NbLuN2 (P63/mmc, No. 194), neutral missing Nb atom, pure-element reservoirs, 32-atom supercell by PBEsol -> E_f 5.55 eV
Pd5Zn2Si (Pbam), Cu substituting for Zn, 1 in 8 by PBEsol -> mean density of states in a window of roughly ±0.4 eV centred on E_F 0.280 states/eV per atom
Ca2Ag4ZnGa3 (C222) by LDA -> mean density of states in a window of roughly ±0.4 eV centred on E_F 0.467 states/eV per atom
Sn6AuNi (100) (C2/m, No. 12), 9.4 Å thick film by LDA -> mean density of states in a window of roughly ±0.2 eV centred on E_F 0.428 states/eV per atom
Sr2AuBi, (110) film, about 8 Å thick, with Sb for the outermost Bi by r2SCAN -> VBM depth below vacuum 3.11 eV
SnInI3 (110) (C2/m, No. 12), 4.3 Å thick film by SOGGA -> conduction band minimum below the vacuum level 3.28 eV
Sc4C2F (R-3m, No. 166), neutral missing Sc atom (6-fold site), pure-element reservoirs, 28-atom supercell by HSE06 (remark: doubtful: it includes the strain energy of another functional's geometry) -> E_f 2.53 eV
Nb2TaP3 (Cm, No. 8), neutral Nb-on-Ta antisite (site 2 of 2), pure-element reservoirs, 48-atom supercell by HSE06 (remark: doubtful: it includes the strain energy of another functional's geometry) -> E_f -0.16 eV